Calculated properties

HSE06-D3//r²SCAN+rVV10 gives HF on unterminated 4H-SiC(11-20) (coverage 0.93 per nm², reacted: split into F (on Si) and H (on C), 1 F-H bond opened) (remark: the same calculation in r2SCAN+rVV10 missed its lab check) a reactive adsorption energy from the gas (negative if exothermic) of -3.80 eV.
r²SCAN+rVV10 gives the reaction Zn-O + H2O → Zn-OH + H-O of one molecule with one Zn-O bond in Zn2SiO4 (amorphous) (at one 2.07 Å bond picked as typical, with the attacked Zn bonded to 5 O, and the leaving O to 1 Si and 3 Zn at angles of 96°, 117° and 121° to the bond, at the transition state) (remark: a learned potential made the glass; other bonds change too; a higher saddle may lie on the way) a distance of the departing oxygen atom from the attacked zinc atom of 2.71 Å, a distance between the attacked Zn and the O of the molecule of 2.08 Å, an O(molecule)–H(transferred) distance of 1.22 Å and a r(leaving O···transferred H) of 1.15 Å.
DFT-PBEsol predicts that P42/nmc tetragonal HfO2 containing 12.5% titanium on the metal sites (zero stress, one Hf28Ti4O64 special quasirandom structure (SQS)) (remark: not checked against measurements; the tetragonal cell is distorted, and is tetragonal only on average) has a minimum pseudocubic lattice parameter of 5.031 Å, a second-longest pseudocubic lattice parameter of 5.032 Å and a largest of the three pseudocubic cell lengths of 5.203 Å.
r²SCAN+rVV10 gives the band of the bend of NH bonded to three Al (the higher in wavenumber of 2 such; one mode per cell) at the reacting site before the step N-H* + MoO2Cl2 → N-MoO2Cl* + HCl on AlN(10-10) surface with each top-layer Al capped by one NH2 and each top-layer N by one H (lateral cell size 0.9 nm²) (remark: not checked against measurements) an out-of-plane IR intensity per cell of 0.0 km/mol.
r²SCAN+rVV10 gives the reaction O-H* + RuCp2 → O-Ru(C5H5)* + CpH (RuCp2 = bis(cyclopentadienyl)ruthenium) at a full inhibitor layer of butylphosphonic acid (bound by BuPO3H2 + OH* → PC4H10O3* + H2O; 0.7 per nm²) on methylated amorphous SiO2 (a model of SiOCH), with 2.8 Si-CH3 and 1.4 OH per nm² (1.45 nm² cell) (remark: not checked against measurements; one patch of a glass that a learned potential made; the slab may have a lower form) an ETS relative to the separated reactants of 1.81 eV, an activation energy Ea referenced to the adsorbed state of 2.57 eV, a TS energy on the inhibited surface relative to that on the uninhibited surface, each at its best site of 0.46 eV, an energy change of reaction from isolated reactants to adsorbed products of 1.03 eV and a reaction energy including product desorption, relative to the separated reactants of 2.62 eV.
harmonic transition-state theory on RPBE//rev-vdW-DF2 predicts that Cl loss from adsorbed SiHCl3 to give SiHCl2* and Cl* on the Ni/Si termination of NiSi(111) in the presence of preadsorbed Si (2.6 atoms nm⁻²) (simulation cell of 1.16 nm² in the surface plane) (remark: the reactant is unbound in this method, so this means little) has a log10(kf/s⁻¹) at 200 °C of -2.5, a log10(kf/s⁻¹) at 300 °C of 0.1 and a log10(kf/s⁻¹) at 400 °C of 1.9.
r²SCAN + Landauer transport gives the metal-to-metal interface of bcc Mo(110) with an interfacial H dose of 12.5 × 10¹⁴ at/cm² (layers listed bottom to top, close-packed directions aligned) (remark: this method missed its lab check on sharp joins of pure metals; an idealized interface) a specific resistance of 0.348 fΩ m², a R̄ of 28.7 % and a Landauer conductance divided by cross-sectional area of 0.8249 ×10¹⁵ S/m².
PBE0-D3(BJ)//ωB97X-D3(BJ) predicts that the gas-phase ion-pair formation e⁻ + RuCpEt → RuEt⁺ (rearranged) + Cp⁻ + e⁻ (remark: not checked against measurements) has a 0 K thermochemical limit for the reaction of 9.03 eV.
DFT (r2SCAN) gives Y-doped wurtzite AlN (8.33% of cations replaced), dopants in full columns along [0001] (unstrained Al44Y4N48 supercell) (remark: not checked against measurements) a lattice constant a of 3.165 Å and a c of 5.035 Å.
rev-vdW-DF2//r²SCAN+rVV10 gives the reaction [CH3O]* + Hf(NMe2)4 → NMe2* + [CH3O]Hf(NMe2)3 (Hf(NMe2)4 = tetrakis(dimethylamido)hafnium) at a full inhibitor layer of trimethoxy(propyl)silane (bound by Si(nPr)(OMe)3 → SiC5H13O2* + CH3O*; 1.7 per nm²) on pristine TiN(100) (lateral cell area: 1.78 nm²) (remark: not checked against measurements; other bonds change too; the separated products may be too high) a reaction energy including product desorption, relative to the separated reactants of 0.65 eV.
LAK on r²SCAN geometries predicts that Be-doped GaN (P63mc, 2.08% of Ga sites substituted, 9.2×10²⁰ cm⁻³) (periodic neutral impurities, r2SCAN lattice of the undoped host, spin-orbit coupling neglected) (remark: the same calculation in HSE06 missed its lab check) has an absorption-edge blueshift of the pristine host in the rigid-band approximation (RBA) at equivalent hole doping of 0.227 eV, a hole optical mass from rigid-band filling of the pure host to the same carrier concentration of 1.47 m0 and a ħω_p (unscreened, undoped host in the RBA, equal hole density) of 0.927 eV.
HSE06 on r²SCAN geometries gives an O atom (bonded to 3 In and 1 Zn; 3.78 Å from the defect) at an O vacancy (charge +2; the missing O was bonded to 3 In and 1 Zn; nearest metals In at 2.2 Å, In at 2.4 Å, In at 2.8 Å, In at 3.3 Å and Zn at 3.5 Å) in amorphous InGaZnO4 with a low mass density of 5.53 g cm⁻³ (remark: such values missed their lab check; a learned potential made the glass; includes a lasting rearrangement of the glass) an oxygen-17 quadrupolar coupling C_Q of 2.70 MHz.
r²SCAN+rVV10//rev-vdW-DF2 predicts that B–F bond cleavage in adsorbed BF on Rh(211), leaving B* and F* (remark: the same calculation in rev-vdW-DF2 missed its lab check; the slab's lower magnetic state isn't used) has a forward barrier Ea,fwd, referenced to the adsorbed reactant of 1.61 eV.
r²SCAN with semicore states predicts that an O atom (bonded to 1 Ga and 3 Zn at 1.97 to 2.04 Å) in amorphous In-Ga-Zn oxide (In:Ga:Zn = 3:1:2) (defect-free, quenched sample 2) (remark: such values missed their lab check; a learned potential made the glass) has an oxygen-17 quadrupolar coupling C_Q of -2.14 MHz.
DFT (r2SCAN) predicts that Cl in place of Ni at the NiAl(110) / 3C-SiC(111) (Si-terminated) coincidence interface (solute on an Ni site 0.5 Å from the interface, one per 1.16 nm², 10:14 cell match, 10.9° rotation, SiC strain 1.4% and -0.6%) (remark: not checked against measurements; an idealized interface, with no sites tried inside the SiC) has an E_seg vs. substitutional solute in bulk NiAl (E_seg < 0: segregation favored) of -2.31 eV.
transition-state theory on rev-vdW-DF2//r²SCAN+rVV10 gives MoO2Cl2 adsorbed on a full inhibitor layer of (dimethylamino)trimethylsilane (bound by SiMe3(NMe2) + H* → SiC3H9* + C2H7N; 2.7 per nm²), less one molecule per cell, on amorphous MoO3 slab with a surface OH density of 4.1 per nm², modeling the native oxide on molybdenum (lateral cell area: 1.46 nm²) (remark: not checked against measurements; one patch of a glass that a learned potential made; with estimated vibrations) an Arrhenius activation energy for molecular desorption (400 °C) of 0.72 eV, a log10(k_des/s⁻¹) for molecular desorption at 250 °C of 11.2 and a log10(k_des/s⁻¹) for molecular desorption at 400 °C of 12.8.
RPBE ΔSCF on r²SCAN+rVV10 geometries gives a C atom (bonded to 3 H and C; one of 3 alike) of intact adsorbed AlEt3 on pristine NiAl(110) (at a coverage of 1.08/nm²) (remark: not checked against measurements; the hole is probably overscreened in this small cell; a charge-transfer final state, so the main line may lie higher) a core-level C 1s binding-energy shift (relative to C bonded to 3 H and C in gaseous AlEt3, after adding the adsorbate-free surface's work function) of -1.16 eV.
CCSD(T)//ωB97X-D3(BJ) gives the gas-phase dissociative ionization e⁻ + SiMe4 → SiMe3⁺ + CH3 + 2 e⁻ (remark: not checked against measurements) a 0 K thermochemical limit for the reaction of 10.19 eV.
DFT (r2SCAN) gives the N_O–H_i center in bixbyite diindium trioxide (charge 0, C1 symmetry, local vibrational mode: the highest of 4, mainly a stretch of N-H) a harmonic frequency ω of 3330 cm⁻¹, a harmonic frequency with the defect's H replaced by D of 2430 cm⁻¹ and a harmonic vibrational frequency with the defect's ¹⁴N replaced by ¹⁵N of 3323 cm⁻¹.
DFT (r2SCAN) gives an Mo atom dissolved interstitially in amorphous GeO2 (average of the lowest-energy sites of the cells) (remark: not checked against measurements; a learned potential made the glass) a triple donor level (3+/2+) above Ev of 1.25 eV, a double donor level (2+/1+) above Ev of 1.71 eV and a donor level (1+/0) above Ev of 3.07 eV.
RPBE//rev-vdW-DF2 predicts that IrF4/Ir(111) (remark: the same calculation in rev-vdW-DF2 missed its lab check on binding energies) has a harmonic ΔG_ads at 200 °C, 10 Pa of 0.01 eV, a harmonic ΔG_ads at 300 °C, 10 Pa of 0.28 eV and a harmonic ΔG_ads at 400 °C, 10 Pa of 0.54 eV.
r²SCAN + Boltzmann transport with a constant mean free path predicts that θ-tantalum(III) nitride in P-6m2, No. 187 (relaxed using the r2SCAN functional) (remark: this method missed its lab check; its Fermi surface is small, so slight doping could change this greatly) has an apparent carrier conc. n_Hall at 295 K (from magnitude of avg. RH) of 0.0505 ×10²² cm⁻³ and a Hall-effect mobility at 295 K per nm of carrier mean free path of 5.15 cm²/(V s).
HSE06 on r²SCAN geometries gives an O atom (bonded to 2 In and 2 Zn; 3.87 Å from the defect) at an O vacancy holding one H (charge +1; as H on metal; the missing O was bonded to 3 In and 1 Zn; nearest metals Zn at 2.2 Å, In at 2.2 Å, In at 2.3 Å, In at 2.3 Å and Zn at 3.4 Å) in a-In-Zn-O (cation ratio In:Zn = 2:1) (remark: such values missed their lab check; a learned potential made the glass) an oxygen-17 quadrupolar coupling C_Q of 2.02 MHz.
rev-vdW-DF2 gives HCOOH adsorbed on Ru(0001) precovered with 1.3 PhEt per nm² (1.59 nm² cell, PhEt: ethylbenzene) (remark: this method missed its lab check on clean surfaces; the clean surface's cell may differ in width) a change in adsorbate binding energy from the clean surface (positive = weakened, negative = strengthened) of 0.11 eV.
ωB97M-V/SMD//B3LYP-D4 gives cleavage of the Si–O bond in Si(OSiH3)(CH3)2-OSiH3, a molecular model of low-k organosilicate glass, by aqueous HF + H3O⁺ (3 additional explicit water molecules, 1 M preassociated etchant, direct pathway without adduct formation) (remark: this method missed its lab check) a Gibbs free energy barrier at 25 °C (largest rise from the reactants or any preceding minimum) of 77.9 kJ/mol and a log10 of the reaction rate per bond in 1/s from the Eyring equation at 25 °C with the preassociated etchant complex at 1 M of -0.9.
DFT-PBEsol gives Mg2Ni3Si Laves phase (remark: not checked against measurements) a Sharvin conductance per unit area through the (0001) plane of 0.663 ×10¹⁵ S/m², a Sharvin conductance per unit area through the (10-10) plane of 0.330 ×10¹⁵ S/m², a Sharvin conductance per unit area through the (11-20) plane of 0.323 ×10¹⁵ S/m², a Sharvin conductance per unit area through the (10-11) plane of 0.350 ×10¹⁵ S/m² and a ballistic conductance per area, mean over all planes of 0.447 ×10¹⁵ S/m².
r²SCAN+rVV10 gives a free-standing (101) film of 5 cation layers cut from tetragonal (P42/nmc) Hf0.5Zr0.5O2 (indexed on a 3.6 × 3.6 × 5.2 Å cell, Hf and Zr in alternate planes, at +3% biaxial strain, bare) (remark: this method missed its lab check; it may have no barrier to the lower form; only metastable) a (d_1,2 − d_bulk)/d_bulk for cation planes numbered from the +P face of -1.1 %, a (d_2,3 − d_bulk)/d_bulk for cation planes numbered from the +P face of 0.2 %, a (d_3,4 − d_bulk)/d_bulk for cation planes numbered from the +P face of 0.4 % and a (d_4,5 − d_bulk)/d_bulk for cation planes numbered from the +P face of -0.9 %.
HSE06 on r²SCAN geometries gives an O atom (bonded to 4 In at 2.15 to 2.35 Å) in amorphous In-Ga-Zn oxide (In:Ga:Zn = 2:1:2) (defect-free, quenched sample 3) (remark: such values missed their lab check; a learned potential made the glass) an oxygen-17 quadrupolar coupling C_Q of -3.29 MHz.
HISS predicts that an Au_i center in baddeleyite-type hafnium(IV) oxide (N↑ − N↓ equivalent to 1 μB at q = 0 and 0 μB at q = -1) (remark: one charge is never the lowest (negative U); such values missed their lab check) has a reorganization energy in charge state 0, from the optimized geometry of charge state -1 of 1.72 eV and a reorganization energy in charge state -1, from the optimized geometry of charge state 0 of 1.30 eV.
detailed balance with unit sticking on r²SCAN+rVV10//rev-vdW-DF2 gives HBr adsorbed on the (110) facet of Mo5Si3 with Si as the terminating layer (remark: the same calculation in rev-vdW-DF2 missed its lab check on binding energies) a log10 k_des (s⁻¹) at 200 °C of 11.2, a log10 k_des (s⁻¹) at 300 °C of 11.7 and a log10 k_des (s⁻¹) at 400 °C of 12.1.
CCSD(T)//ωB97X-D3(BJ) predicts that dissociative electron capture by gaseous TeH(SiH3) to form the TeH⁻ anion and neutral SiH3 (remark: not checked against measurements) has a 0 K thermochemical limit for the reaction of 0.59 eV.
DFT (r2SCAN) predicts that a Zn atom (neighbours O at 1.89, 1.89 and 1.98 Å; nearest metal Zn at 2.65 Å; 4.63 Å from the defect) at an O vacancy holding one H (charge 0; as H on metal; the missing O was bonded to 1 In, 1 Ga and 2 Zn; nearest metals Zn at 1.9 Å, Ga at 2.0 Å, In at 2.1 Å, Zn at 2.3 Å and Zn at 3.4 Å) in a-InGaZnO (In:Ga:Zn = 1:1:2) (remark: a learned potential made the glass; it may ionize in a larger cell; this form is never the stable one in HSE06) has a spin-up minus spin-down s-electron count in the atomic PAW sphere of 0.017 electrons, a p-projected spin density integrated over the atomic PAW sphere of 0.026 electrons and a d-projected spin population within the atomic PAW sphere of 0.013 electrons.